DFT results

We ran r2SCAN+rVV10 on K$_2$OsO$_4$ (potassium osmium oxide) (Pbam, orthorhombic) and found that its bulk modulus B is 68 GPa.

When Zn2Sn3Te5 (R3m) is calculated with HSE06+D3, the V/N is 29.7 A^3/atom.

When Ti$_3$Ir$_2$ZnO (titanium iridium zinc oxide) (Fd-3m, cubic) is calculated with DFT (r2SCAN), the V/N is 13.4 A^3/atom.

When Y$_4$Se$_3$S (Cmmm, orthorhombic) is calculated with r2SCAN+rVV10, the ΔH$_f$ is -2.11 eV per atom.